Formula	Symmetry	Method	Result
K3Fe5(PO4)6	C2/c	r2SCAN+U	energy offset ΔE to the next same-spin valence band 0.00 eV
Mg<sub>6</sub>CrN<sub>5</sub>	P6<sub>3</sub>/mcm, no. 193	r2SCAN meta-GGA	energy offset ΔE to the next same-spin valence band 0.69 eV
Na<sub>2</sub>Tl<sub>3</sub>RhF<sub>9</sub>	P-3m1, no. 164	r2SCAN meta-GGA	energy offset ΔE to the next same-spin valence band 0.05 eV
SrEuCl4	P4/mmm	r2SCAN+rVV10	energy offset ΔE to the next same-spin valence band 0.02 eV
Na2AlCrF8	Cmmm	r2SCAN+U	energy offset ΔE to the next same-spin valence band 0.00 eV; splitting between the highest spin-up and highest spin-down valence states 1.79 eV
Na<sub>2</sub>InUCl<sub>8</sub>	P2/m, no. 10	r2SCAN+U	energy offset ΔE to the next same-spin valence band 0.00 eV; splitting between the highest spin-up and highest spin-down valence states 2.81 eV
VS2	R3m	r2SCAN+rVV10	energy offset ΔE to the next same-spin valence band 0.84 eV
Ca<sub>2</sub>MnTiO<sub>6</sub>	I4/m, no. 87	r2SCAN+U	energy offset ΔE to the next same-spin valence band 0.00 eV
C9H4MnN2O4	P21/c	r2SCAN+rVV10	energy offset ΔE to the next same-spin valence band 0.00 eV
Cs2MnSnO4	I-4	r2SCAN+U	energy offset ΔE to the next same-spin valence band 0.34 eV
Gd<sub>2</sub>Mo<sub>4</sub>O<sub>15</sub>	P-1, no. 2	r2SCAN meta-GGA	energy offset ΔE to the next same-spin valence band 0.01 eV
CePb2CsCl8	P2/m	r2SCAN+U	energy offset ΔE to the next same-spin valence band 1.32 eV; splitting between the highest spin-up and highest spin-down valence states 1.32 eV
CsHg2UI6	R-3	r2SCAN+U	energy offset ΔE to the next same-spin valence band 0.00 eV
Sr<sub>2</sub>Ag(AsO<sub>4</sub>)<sub>2</sub>	C2/m, no. 12	r2SCAN meta-GGA	energy offset ΔE to the next same-spin valence band 1.01 eV
MgNiGeO<sub>4</sub>	Imma, no. 74	r2SCAN+U	energy offset ΔE to the next same-spin valence band 0.14 eV
Sr<sub>2</sub>BiPtO<sub>6</sub>	C2/m, no. 12	r2SCAN meta-GGA	energy offset ΔE to the next same-spin valence band 0.00 eV